Computed values

r²SCAN+rVV10 gives Rb2As3 in Fmmm a lowest optical vibration at Γ of 19 cm⁻¹ and a highest vibration at Γ, without the longitudinal shift of 288 cm⁻¹.
r²SCAN+U gives BaSr$_2$Y$_2$Cu$_2$PtO$_{10}$ in No. 8 a lowest optical vibration at Γ of 59 cm⁻¹.
r²SCAN+rVV10 gives KNa$_2$ErI$_6$ in No. 5 a lowest optical vibration at Γ of 25 cm⁻¹, a highest vibration at Γ, with the longitudinal shift of 170 cm⁻¹ and a mean frequency of the polar vibrations of 76 cm⁻¹.
DFT-r2SCAN predicts that Cr$_8$O$_{21}$ in No. 1 has a lowest optical vibration at Γ of 32 cm⁻¹.
r²SCAN+U predicts that Ba$_2$MnO$_3$ in No. 15 has a lowest optical vibration at Γ of 56 cm⁻¹.
r²SCAN+rVV10 gives Mg$_4$MnSe$_5$ in No. 82 a lowest optical vibration at Γ of 81 cm⁻¹.
r²SCAN+U predicts that Fe$_9$Ga$_2$O$_{12}$ in No. 2 has a lowest optical vibration at Γ of 121 cm⁻¹.
r²SCAN+U predicts that FeGeSbO6 in P42nm has a lowest optical vibration at Γ of 126 cm⁻¹.